Al4Au3Y2Ge (P-4m2) was studied in r2SCAN, where its ⟨q_Bader⟩(Y) equals 1.74 e, its ⟨q_Bader⟩(Au) equals -2.94 e, its ⟨q_Bader⟩(Al) equals 1.67 e and its ⟨q_Bader⟩(Ge) equals -1.34 e.
Within r2SCAN+rVV10, C8H18ClLiN2O4 (Fdd2) is found to have a ⟨q_Bader⟩(Li) of 0.91 e, a ⟨q_Bader⟩(C) of 0.62 e, a ⟨q_Bader⟩(O) of -1.32 e, a ⟨q_Bader⟩(N) of -1.10 e, a ⟨q_Bader⟩(H) of 0.14 e and a ⟨q_Bader⟩(Cl) of -0.81 e.
Within r2SCAN, IrCeH6 (R-3m) is found to have a ⟨q_Bader⟩(Ce) of 2.00 e, a ⟨q_Bader⟩(Ir) of 0.01 e and a ⟨q_Bader⟩(H) of -0.33 e.
Within r2SCAN, In9Pd2Ca3 (Immm) is found to have a ⟨q_Bader⟩(Ca) of 1.37 e, a ⟨q_Bader⟩(Pd) of -0.81 e and a ⟨q_Bader⟩(In) of -0.28 e.
Within r2SCAN, CoZnGa4 (Ibam) is found to have a ⟨q_Bader⟩(Co) of -0.56 e, a ⟨q_Bader⟩(Zn) of 0.01 e and a ⟨q_Bader⟩(Ga) of 0.14 e.
FeLaPoO6 (P-31c) was studied in r2SCAN+U, where its ⟨q_Bader⟩(La) equals 2.31 e, its ⟨q_Bader⟩(Fe) equals 1.94 e, its ⟨q_Bader⟩(Po) equals 3.01 e and its ⟨q_Bader⟩(O) equals -1.21 e.
GaLaSi (Pmma) was studied in r2SCAN, where its ⟨q_Bader⟩(La) equals 1.40 e, its ⟨q_Bader⟩(Ga) equals -0.61 e and its ⟨q_Bader⟩(Si) equals -0.79 e.
Within r2SCAN, Pt3Sb2S2 (I2_13) is found to have a ⟨q_Bader⟩(Pt) of -0.26 e, a ⟨q_Bader⟩(Sb) of 0.78 e and a ⟨q_Bader⟩(S) of -0.39 e.
Within r2SCAN, Pb4(BO3)2(SO4) (P21/c) is found to have a ⟨q_Bader⟩(Pb) of 1.47 e, a ⟨q_Bader⟩(B) of 2.40 e, a ⟨q_Bader⟩(S) of 4.04 e and a ⟨q_Bader⟩(O) of -1.47 e.
Within r2SCAN+rVV10, C5H12ClNO2 (P2_1) is found to have a ⟨q_Bader⟩(C) of 0.40 e, a ⟨q_Bader⟩(H) of 0.20 e, a ⟨q_Bader⟩(O) of -1.23 e, a ⟨q_Bader⟩(N) of -1.13 e and a ⟨q_Bader⟩(Cl) of -0.75 e.
LiCeBr5 (C2/c) was studied in r2SCAN+rVV10, where its ⟨q_Bader⟩(Li) equals 0.90 e, its ⟨q_Bader⟩(Ce) equals 2.06 e and its ⟨q_Bader⟩(Br) equals -0.59 e.
Within r2SCAN+rVV10, GaRb2CsAs2 (Ibam) is found to have a ⟨q_Bader⟩(Cs) of 0.65 e, a ⟨q_Bader⟩(Rb) of 0.73 e, a ⟨q_Bader⟩(Ga) of 0.57 e and a ⟨q_Bader⟩(As) of -1.34 e.